Simulation summary

| crystal | space group | theory | result |
|---|---|---|---|
| Ba3SSe2 | Immm | vdW-DF-C09 | theoretical minimum vertical band gap 2.449 eV |
| Sc<sub>6</sub>SiTe<sub>4</sub>S | C2/m | r2SCAN+rVV10 | theoretical E<sub>gap</sub> 0.0 eV |